We ran mBJ on AgBO2 (Cc, #9) and found that its calculated smallest direct gap is 2.645 eV.